Simulation summary

HSE06 gives Y3Sc3P2As3Sb (space group #8) a calculated bandgap of 0.00 eV.
MS-B86bl gives Ti2PtAl3 intermetallic (space group #194) (remark: doubtful) a cell volume per atom of 15.8 A^3/atom.
SevenNet-l3i5 (machine-learned potential) predicts that SrMnZn3 intermetallic (space group #221) (remark: not the ground state) has a cell volume per atom of 21.8 A^3/atom.
revTPSS gives Mg6Te5Se (space group #12) a calculated bandgap of 0.75 eV.